Computed values

Compound, Symmetry, System, Functional, Spread of the adsorption energy of OH over BEEF-vdW's ensemble [eV], Spread of the adsorption energy of OOH over BEEF-vdW's ensemble [eV], Spread of the adsorption energy of OH less that of OOH over BEEF-vdW's ensemble [eV]
Pt₈Te₇, R3m, "(0001) facet, slab: large", the study of adsorption in BEEF-vdW (on RPBE's structures), 0.43, 0.47, 0.23
Pt₁₄Te₂₅, Cm, "(001) facet, slab: large", the study of adsorption in BEEF-vdW (on RPBE's structures), 0.78, 0.70, 0.22